Formula  Space group  Functional  Magnetic moment [μB per atom]
tetragonal Ba₈CrZn₇As₈F₈  I4̄m2  r²SCANh  0.12